Formula, Space group, Theory, Remark, Alloy formation enthalpy from the I4/mmm parent compounds RbIn₂ClBr₂ and RbIn₂IBr₂ [meV/atom]
orthorhombic ordered RbIn₂I₀.₅Cl₀.₅Br₂, Cmmm, PET-MAD-S 1.6 (machine-learned potential), doubtful: the cell and its end members may not have kept one structure, 7.028